r²SCAN+rVV10 run on bilayer of α-In2Se3 (fourfold side up) on α-In2Se3 (fourfold side down) in AbBcA AcBbA stacking, ε_biaxial = +4%, registry given bottom first, anions in caps (remark: not checked against measurements) finished: total energy minus that of the AbBcA BaCcB-stacked structure = 126.60 meV per unit cell, distance from the top atomic plane of the lower layer to the bottom atomic plane of the upper layer = 3.924 Å
transition-state theory on optB88-vdW//r²SCAN+rVV10 run on Mo (110), bare, reaction [CH3S]* + MoO2Cl2 → Cl* + [CH3S]MoO2Cl at a full inhibitor layer of methanethiol (bound by MeSH → CH3S* + ½ H2; 7.8 per nm²), A = 1.54 nm², P = 10 Pa (remark: not checked against measurements; an unconfirmed saddle; the adsorbed precursor is ionized, so this holds only at about one per cell; with estimated vibrations) finished: log10 of the rate constant from the adsorbed state in s⁻¹ at 400 °C = -2.6
DD-PBE0 run on O₂ molecule at an interstitial site in amorphous InGaZnO with an In:Ga:Zn ratio of 3:1:1, site by a void, relaxed structure for q = 0: triplet O₂, zero metal coordination on each O (remark: a learned potential made the glass; not checked against measurements, and a related check on crystals missed; one site in one model) finished: U_eff = 0.57 eV
HSE06-D3//r²SCAN+rVV10 run on atomic N adsorbed on hydroxylated monoclinic HfO2(-111), with 2.3 terminal OH, 2.3 bridging OH and 2.3 H2O per nm², coverage 0.76 per nm², reacted: NOH2 (with H2O from the surface, on Hf) (remark: not checked against measurements; other products may be lower) finished: E_ads for reactive adsorption from the gas phase (negative if exothermic) = -1.98 eV
B2GP-PLYP-D3(BJ)//ωB97X-D3(BJ) run on the gas-phase ion-pair formation e⁻ + NHEt → MeCH=NH⁺ + H⁻ + e⁻, parent molecule: ethylaminyl radical (remark: not checked against measurements) finished: thermochemical onset at 0 K = 9.97 eV
harmonic transition-state theory on rev-vdW-DF2 run on reaction Si3H8* → SiH3SiHSiH3* + H* on Ru/Si-terminated CsCl-type RuSi(110) precovered with 1.2 dmbd per nm², 1.7 nm² cell, dmbd: 2,3-dimethylbutadiene (remark: this method missed its lab check on clean surfaces' barriers; an adsorbate has partly split; it may split as it lands; the surface itself rearranges) finished: lg(k_fwd/s⁻¹) at 200 °C = 4.7, lg(k_fwd/s⁻¹) at 300 °C = 6.0, lg(k_fwd/s⁻¹) at 400 °C = 7.0
LAK on r²SCAN geometries run on a-InGaZnO (In:Ga:Zn = 2:3:1), In atom (bonded to 5 O; 3.70 Å from the defect) at interstitial H (charge +1; as a hydroxyl; nearest metals Ga at 2.4 Å, Ga at 2.5 Å, Ga at 2.8 Å, Ga at 2.8 Å and In at 3.2 Å) (remark: such values missed their lab check, which had only other elements; a learned potential made the glass) finished: indium-115 quadrupolar coupling C_Q = -102 MHz
r²SCAN run on P-4m2 phase of Si₃Ge with indium substituted for 0.694% of its silicon atoms (2.5×10²⁰ dopants per cm³), ordered alloy, periodic array of neutral dopants, site beside 2 Si and 2 Ge, at the undoped r2SCAN lattice, site symmetry mm2, no spin-orbit coupling (remark: not checked against measurements; another form is close in energy, and other methods may prefer it) finished: ε_v − ε_F for the undoped host with a jellium background at matched hole concentration = 0.147 eV
rev-vdW-DF2//r²SCAN+rVV10 run on clean RuAl(110), etch step CCl4(g) → CCl3 (on 1 Ru) + Cl (on 1 Ru), where the CCl3 is held only through its Cl, with no bond from its C to the surface (CCl4 breaking its C-Cl bond), cell area 1.00 nm² (remark: not checked against measurements; a far lower form of the product probably exists; its electronic state is in doubt; r2SCAN+rVV10's magnetism here may be an artefact; the product is barely a minimum) finished: product energy with respect to the separated reactants = -1.01 eV
transition-state theory on ωB97M-V//r²SCAN+rVV10 run on amorphous TiO₂ with 4.1 OH/nm², Mo(CO)6 adsorbed, supercell area of 1.46 nm² (remark: not checked against measurements; one patch of a glass that a learned potential made) finished: Arrhenius activation energy of molecular desorption at 250 °C = 0.63 eV, log10 of the molecular desorption rate constant in s⁻¹ at 150 °C = 9.3, log10 of the molecular desorption rate constant in s⁻¹ at 250 °C = 10.8, log10 of the molecular desorption rate constant in s⁻¹ at 350 °C = 11.7, log10 of the molecular desorption rate constant in s⁻¹ at 450 °C = 12.4
r²SCAN run on a-InGaZnO (In:Ga:Zn = 1:3:2), Zn atom (neighbours O at 1.96, 1.97 and 1.98 Å; H at 1.69 Å; nearest metal Ga at 3.27 Å; 1.69 Å from the defect) at interstitial H (charge -1; as H on metal; nearest metals Zn at 1.7 Å, Zn at 2.1 Å, Ga at 2.5 Å, In at 3.2 Å and Zn at 3.4 Å) (remark: such values missed their lab check; a learned potential made the glass; usually not the lowest form at this charge) finished: ⁶⁷Zn quadrupole coupling constant (C_Q) = 6.1 MHz, η_Q = 0.73
HSE06 on r²SCAN geometries run on SnO₂:S (P42/mnm, 3.12% of the O sublattice, [S] = 1.7×10²¹ cm⁻³), periodic array of neutral dopants, at the undoped r2SCAN lattice, site symmetry m, no spin-orbit coupling (remark: not checked against measurements; another form is close in energy, and other methods may prefer it) finished: number of free charge carriers in the host bands per impurity atom = 0.00
rev-vdW-DF2//r²SCAN+rVV10 run on otherwise H-covered Si(001)-2×1, reaction SiCl2(g) → SiCl2* (addition to dangling bonds; the Si atom bridges the two sites) at the two atoms of one dimer (bare Si and bare Si), 2.36 nm² cell (remark: r2SCAN+rVV10 missed its lab check on barriers; a lower path may exist) finished: forward reaction barrier from the adsorbed state = 0.77 eV, E_TS − E(separated reactants) = -1.12 eV, reverse barrier height E_b,rev = 1.26 eV
HSE06 run on sinoite (disilicon dinitride oxide), interstitial P atom (remark: a lower state may be missing; this method missed its lab check on levels) finished: emission FWHM at 300 K for hole capture in charge state -1 = 0.68 eV
transition-state theory on optB88-vdW//r²SCAN+rVV10 run on Cu (111), bare, HfCl4 adsorbed on a full inhibitor layer of 1-hexyne (bound by BuCCH → C6H9* + ½ H2; 6.1 per nm²), less one molecule per cell,, supercell area of 1.48 nm² (remark: not checked against measurements; the adsorbed precursor has a lower state, perhaps behind a barrier; with estimated vibrations) finished: Arrhenius activation energy of molecular desorption at 250 °C = 0.57 eV, log10 of the molecular desorption rate constant in s⁻¹ at 150 °C = 9.7, log10 of the molecular desorption rate constant in s⁻¹ at 250 °C = 11.0, log10 of the molecular desorption rate constant in s⁻¹ at 350 °C = 11.9
r²SCAN+rVV10 run on rutile TiO2 with 1 Al for Ti and 1 V for Ti in 16 formula units, lowest arrangement found, stress-free, space group Cm (remark: not checked against measurements) finished: maximum displacement of oxygen atoms from their ideal sites = 0.11 Å
HSE06 on r²SCAN geometries run on low-density non-crystalline InGaZnO₄ (mass density 4.75 g/cm³), O atom (bonded to 1 In and 2 Ga; to 1 In, 1 Ga and 1 Zn without the defect; 1.56 Å from the defect) at an O vacancy (charge 0; the missing O was bonded to 2 Ga and 1 Zn; nearest metals Ga at 2.1 Å, Ga at 2.4 Å, Zn at 2.6 Å, In at 3.6 Å and In at 3.6 Å) (remark: such values missed their lab check; a learned potential made the glass) finished: ¹⁷O quadrupole coupling constant (C_Q) = 5.93 MHz
HSE06-D3(BJ)//r²SCAN+rVV10 run on ScF3(100) at its fivefold site, reaction Sc* + F* + Al(CH3)3(g) → Sc(CH3)* + AlF(CH3)2(g) at a top Sc atom (originally bonded to 5 F), 1.62 nm² cell (remark: not checked against measurements; a state may be metastable) finished: ligand uptake energy (negative = exothermic) = 0.88 eV
ωB97M-V/C-PCM//B3LYP-D4 run on the aqueous cleavage of the Si-Si bond of SiF-Si under the dimer of a nine-atom cage cut from Si(100) and capped with H (a cluster model of silicon) by OH⁻, 3 further explicit waters, etchant at 1 mol/L, associative path (remark: this method missed its lab check) finished: Gibbs energy change ΔG for forming the prereaction complex from the separated reactants at 25 °C = 41.8 kJ/mol, first transition-state free energy with respect to infinitely separated reactants (silicon–oxygen bond formation and hydrogen transfer, 25 °C) = 37.6 kJ/mol, ΔG for forming the first intermediate, an adduct, from the separate reactants at 25 °C = -29.9 kJ/mol, G_rel of the second TS (Si–Si bond rupture, 25 °C, zero at the isolated reactants) = -12.7 kJ/mol, Gibbs free energy change at 25 °C from the separated reactants to the second intermediate, with the bond broken and a new group bonded to the central atom = -23.4 kJ/mol, ΔG(TS3, H transfer) vs. separated reactants at 25 °C = -10.8 kJ/mol
transition-state theory on r²SCAN+rVV10 run on OSG network (SiCOH) of composition Si₂₇C₁₈O₄₅H₅₄ with 1.5 silicon atoms per CH3 group, one HF molecule (remark: not checked against measurements; the glass is a bond-switching model; uncertain by an order of magnitude or more; a real film may be far more permeable; in some cells what the saddle joins is unconfirmed, or a lower path may be missing, or the top is approximate, as no saddle converged, or the gas only turns or shifts at the saddle, or one of the path's saddles is unconfirmed, so the barrier may be too low) finished: 5-cell median of log₁₀ permeability at 200 °C in the dilute limit, with permeability in mol·m/(m²·s·Pa) = -11.3, 5-cell median of log₁₀ permeability at 400 °C in the dilute limit, with permeability in mol·m/(m²·s·Pa) = -11.8
DD-PBE0 run on V_O defect in amorphous In-Ga-Zn oxide, In/Ga/Zn = 2/1/1, sample #8, 171 atoms (remark: a learned potential made the glass; not checked against measurements) finished: E_CBM − ε(+2/0), each charge state in its own ground-state site = 0.03 eV
rev-vdW-DF2 run on CHOH adsorbed on Ru(10-11) (remark: some starts fell apart, so it may be short-lived) finished: q_Bader(ads) = -0.39 e, work-function difference between the surface with and without the adsorbate, one adsorbate per 0.93 nm² = -0.41 eV, wavenumber of the stiffest harmonic adsorbate mode = 3510 cm^-1
rev-vdW-DF2 run on 3-layer stack of InSe in AbbA CaaC AccA stacking, stacking listed bottom to top, anions in uppercase (remark: not checked against measurements) finished: in-plane lattice parameter a constrained to the monolayer value = 4.035 Å, per-interface interlayer cohesive energy = 15.68 meV Å⁻², electrostatic potential of the top vacuum region relative to the bottom one = 7.1 mV, out-of-plane 2D polarization (positive upward) = 0.063 pC/m
ωB97M-V/SMD//B3LYP-D4 with no outer waters run on reaction [Co(H₂O)₆]²⁺ + C₄H₅NO₄²⁻ ⇌ [Co(C₄H₅NO₄)(H₂O)₃] + 3 H₂O in aqueous solution, ligand, in any protonation state: iminodiacetate (remark: this method missed its lab check; the method's mean absolute error on like measurements is 8.1 log units) finished: log K for binding at 25 °C = 20.7, Δ_rG⦵(25 °C) = -118.1 kJ/mol
rev-vdW-DF2//r²SCAN+rVV10 run on α-AlF3(01-12) with one added AlF3 unit, reaction AlI2* + F* + SiI4(g) → AlI3* + SiFI3(g) at the added Al atom (originally bonded to 5 F), 1.92 nm² cell (remark: not checked against measurements; a state may be metastable) finished: ligand uptake energy (negative = exothermic) = 0.06 eV
RPBE on r²SCAN geometries run on Si₃N₄ (silicon nitride), silicon recoil atom, β-Si₃N₄ crystal structure, CN = 4 (N), 182-atom box at 0 K, knocked away from a bond partner at ca. 3° to their bond axis, 68° from a direct hit on a bonded neighbour, inclined 87° to c, N atom 4.8 Å downrange at a lateral offset of 1.4 Å, single run with E_PKA = 39.1 eV (remark: not checked against measurements) finished: trajectory's peak potential energy above that of the defect-free crystal = 30.21 eV
harmonic transition-state theory on r²SCAN+rVV10//rev-vdW-DF2 run on the reaction Al(CH3)3* + RhCl(PF3)2* → Al(CH3)3Cl* + Rh(PF3)2* on Al/Rh-terminated RhAl(110) (remark: the same calculation in rev-vdW-DF2 missed its lab check on barriers; a pose with a barely broken bond is lower; only an estimate, as no saddle converged) finished: lg(k_rev/s⁻¹) at 300 °C, site-normalised, unit coverages = 7.7
PBEsol + Boltzmann transport run on Mo/Si-terminated A15 Mo3Si(100) under a thin melt-quenched TiN layer, layer areal density 44 atoms/nm², average of 2 samples, 95 Å² in-plane cell (remark: the same calculation in r2SCAN missed its lab check on pure metals; a learned potential made the layer; so thin a layer can crystallize, which makes the result depend on the cell) finished: diffuse scattering fraction 1 - p (0 for specular scattering) = 0.762, Δρ·d per surface, thick-film limit, averaged over current directions = 15.11 μΩ cm nm, per-surface coefficient of the 1/thickness term in thick-film resistivity along the less resistive of two perpendicular surface axes = 14.73 μΩ cm nm, per-surface coefficient of the 1/d term in the resistivity of a thick film of thickness d, along the more resistive of two perpendicular in-plane axes = 15.50 μΩ cm nm
PBEsol on r²SCAN+rVV10 geometries run on perovskite SrTiO3 with 1 Sc for Ti and 1 Nb for Ti in 8 formula units, lowest arrangement found, stress-free, space group P1, pseudocubic axes a ≤ b ≤ c (remark: not checked against measurements; functionals give different space groups) finished: avg. O Born effective charge (BEC, aa component) = -2.98 e, site-averaged b-axis Born effective charge of oxygen = -3.10 e, ⟨Z*_cc⟩ of O = -3.10 e
r²SCAN+rVV10//rev-vdW-DF2 run on SiCl₂N(C(CH₃)(NCH₃))(CH₃)* → Me-amd* + SiCl₂* on the Si-terminated NiSi₂(111) surface, Me-amd: N,N'-dimethylacetamidinate (remark: the same calculation in rev-vdW-DF2 missed its lab check) finished: energy barrier for the surface reaction from the adsorbed initial state = 0.93 eV
harmonic transition-state theory on r²SCAN+rVV10//rev-vdW-DF2 run on the reaction Ir(acac)3* → Ir(CH3C(O)CC(CH3)O)(acac)2* + H* on Ir(111) precovered with 23.6 B per nm², 1.61 nm² cell, acac: acetylacetonate (remark: the same calculation in rev-vdW-DF2 missed its lab check on clean surfaces' barriers; the surface itself rearranges; the layer rearranges into a higher form than its reference, and a lower one may exist; the search may have missed a lower arrangement of the layer) finished: lg(k_rev/s⁻¹) at 300 °C, site-normalised, unit coverages = -27.4
r²SCAN-D4//ωB97X-D3(BJ) run on addition RuOF₄(g) + CH₃OH(g) → Ru(CH₃O)(OH)F₄(g) (remark: not checked against measurements; spin-contaminated) finished: enthalpy of activation at 298 K (triplet pathway, from separated reactants) = 48.3 kJ/mol